Ba2Bi2CuZnF14 (C2/c) by r²SCAN+U -> depth of the other spin channel's band edge below the valence band maximum 0.05 eV, CBM offset between the two spin channels 2.16 eV
monoclinic KMn(CN)$_3$ (P2$_1$/c, #14) by r2SCAN -> depth of the other spin channel's band edge below the valence band maximum 0.79 eV, CBM offset between the two spin channels 2.25 eV
cubic MnCr$_2$Se$_2$S$_2$ (F$\bar{4}$3m, #216) by r2SCAN -> depth of the other spin channel's band edge below the valence band maximum 0.39 eV, CBM offset between the two spin channels 0.56 eV
trigonal In$_3$Cr$_2$Br$_9$ (P3m1, #156) by r²SCAN+U+rVV10 -> depth of the other spin channel's band edge below the valence band maximum 0.09 eV, CBM offset between the two spin channels 0.08 eV
triclinic CuCrF$_6$ (P$\bar{1}$, #2) by r²SCAN+U -> depth of the other spin channel's band edge below the valence band maximum 1.01 eV, CBM offset between the two spin channels 1.54 eV
monoclinic SrIrF$_6$·2H$_2$O (P2$_1$/c, #14) by r2SCAN -> depth of the other spin channel's band edge below the valence band maximum 0.26 eV, CBM offset between the two spin channels 2.54 eV
orthorhombic K₄EuP₂S₈ (No. 72) by r²SCAN+rVV10 -> depth of the other spin channel's band edge below the valence band maximum 2.48 eV, CBM offset between the two spin channels 0.02 eV
monoclinic C$_{12}$H$_{16}$N$_3$O$_2$ (C2/c, #15) by r²SCAN+rVV10 -> depth of the other spin channel's band edge below the valence band maximum 1.37 eV, CBM offset between the two spin channels 0.51 eV
tetragonal Cs$_3$OsF$_7$ (P4/mbm, #127) by r2SCAN -> depth of the other spin channel's band edge below the valence band maximum 0.61 eV, CBM offset between the two spin channels 2.41 eV
monoclinic ZnNi$_2$O$_4$ (Cm, #8) by r²SCAN+U -> depth of the other spin channel's band edge below the valence band maximum 0.43 eV, CBM offset between the two spin channels 0.40 eV
triclinic Sr$_4$Fe$_3$O$_{10}$ (P$\bar{1}$, #2) by r²SCAN+U -> depth of the other spin channel's band edge below the valence band maximum 0.59 eV, CBM offset between the two spin channels 0.81 eV
rhombohedral Na$_2$InPuBr$_6$ (R3, #146) by r²SCAN+U -> depth of the other spin channel's band edge below the valence band maximum 0.14 eV, CBM offset between the two spin channels 1.72 eV